First-principles data

Formula, Symmetry, Functional, Remark, m_e* [m_0]
Al3PAs2, Imm2, TASK, doubtful, 0.31
Cs2FeGeTe4, I-42m, r2SCAN+rVV10, doubtful, 1.16
K2SnSeTe, P2_1/m, DFT (PBEsol), -, 0.33
NaBa2AgBr6, R3, r2SCAN meta-GGA, -, 0.38
Rb2MgSiSe4, I-42m, mBJ, -, 0.72
ordered CdGe0.5Si0.5Sb2, I-4, HSE06 hybrid DFT, -, 0.03
BaVSbO6, P312, MS1, -, 1.03
YHf2TaO8, I-4m2, DFT (PBEsol), doubtful, 1.32
Ca2ZnO3, C2/m, HSE06 hybrid DFT, -, 0.35
ZnAlSiN3, P2_1, r2SCAN meta-GGA, -, 0.34
ordered AuScSe0.5S1.5, Cm, r2SCAN meta-GGA, -, 1.00
ordered In0.8Al0.2As0.4P0.6, Imm2, HSE06 hybrid DFT, -, 0.08
KHCl2, I4/mcm, DFT-LDA, -, 0.40
Pb5SSe3Te, R3m, r2SCAN meta-GGA, doubtful, 0.15
Na2AcLuSe4, P2/m, DFT (PBEsol), doubtful, 0.47
Ga4P2AsSb, I-4, r2SCAN meta-GGA, -, 0.10